Computed values

At the PET-MAD corrected by r2SCAN, by classical dynamics level, α-Na3AlF6 (element: Na, temperature: 800, vacancies: 2) shows a log₁₀ of the sodium self-diffusion coefficient (or its upper limit) from molecular dynamics with a DFT-corrected interatomic potential at 800 K with 2% of Na sites vacant of -6.37 cm²/s, a base-10 logarithm of the sodium ion conductivity (or its upper limit) at 800 K with 2% vacancies on the sodium sublattice from molecular dynamics using a DFT-corrected interatomic potential of -1.43 S/cm and an E_a for Na diffusion (2% Na-site vacancies, DFT-corrected MLIP-MD) of 0.36 eV.